Computed values

With HSE06, we obtain for a H–C defect pair (Hᵢ–C_B) in c-boron nitride (charge +1, spin 1/2, about C3v symmetry, nucleus: B with 4 N at 1.53 to 1.57 Å, 3.0 Å from the atom with the most spin, mean of 3 alike) (remark: in a test radical the isotropic part was over 25% off the all-electron value) a principal ¹¹B hyperfine value (smallest in size) of -4.07 MHz, a principal ¹¹B hyperfine value (middle in size) of -6.88 MHz, a principal ¹¹B hyperfine value (largest in size) of -8.09 MHz and a core-polarization part of the isotropic ¹¹B hyperfine coupling of 0.54 MHz.